DFT results

| compound | symmetry | case | method | remark | result |
|---|---|---|---|---|---|
| (010)-oriented BeCdSe2 surface | Pmc21, No. 26 | 13.9 Å slab | r2SCAN+D3(BJ)-ATM | - | ionization energy 5.69 eV |
| (100)-oriented BaCu2Si surface | Pmmn, No. 59 | 6.2 Å slab | GAM | - | work function Φ 3.00 eV |
| TiTaWAl | P4mm, No. 99 | - | HSE06 | - | density of states N(E) averaged over approximately EF ± 0.2 eV 0.395 states/eV per atom; mean Fermi speed 3.531 10⁵ m/s |
| SnPt2O6 | - | neutral O vacancy (next to 1 Pt and 2 Sn) in a sheet, 27-atom cell | PBEsol | doubtful | ionization energy 6.72 eV |